DFT results

r2SCAN+rVV10 predicts that brownmillerite barium indium oxide has a mass per unit volume of 6.40 g cm⁻³, an energy relative to competing phases of 9 meV/atom and a cohesive energy Ec of 5.02 eV atom⁻¹.
DFT-LDA gives La4CoIn (space group F-43m, #216) a B0 of 55 GPa.
r²SCAN predicts that UPtGa5 (space group P4/mmm, #123) has a G of 65 GPa and an E of 161 GPa.
r2SCAN+rVV10 predicts that a (101)-oriented surface of KAlSb4 (space group Pnma, #62) (remark: perhaps lowered by a distortion) has a surface energy of 0.56 J/m^2.
r2SCAN+rVV10 predicts that rubidium hexabromouranate(V) (space group R-3, #148) has a largest site-resolved magnetic moment of 1.20 μ_B, a μ_0M_s of 0.00 T and an energy gain of the FM state over the most stable alternative spin configuration of -1 meV per magnetic atom.
the study of adsorption in HSE06+D4 (starting from r2SCAN+rVV10's structures) predicts that a (11-20)-oriented surface of Sc3Cu2Ga (space group P-3m1, #164) has a hydrogen adsorption energy E_ads at the HSE06-D4 level of -1.11 eV.
r2SCAN+rVV10 gives Sc2OsSn (space group P4/mmm) a V/N of 19.7 Å³ per atom.
DFT-LDA gives a (211)-oriented surface of fluorite-type PtSn2 a vacuum work function of 4.60 eV.